Simulation summary

Task: estimate the rev-vdW-DF2 on r2SCAN+rVV10 geometries result for one NO molecule in amorphous SiBCN with 8 at.% H (Si28B24N54C8H10 model) (at one cell's lowest site, centred 3.01 Å from the nearest atom of the undisturbed glass, closest contact N to H 2.44 Å) (remark: not checked against measurements; the glass is a bond-switching model; the search can miss sites where the gas takes an electron or reacts; for the intact gas, which may also react with the glass).
Answer: energy of solution from the gas phase (negative if energetically favourable) -0.46 eV

Task: estimate the PBEsol on r2SCAN geometries result for Si on Rh's site in RhAl (Pm-3m) (remark: not checked against measurements).
Answer: dissolution energy of Si with elemental bulk Si and Rh as reference states 3.37 eV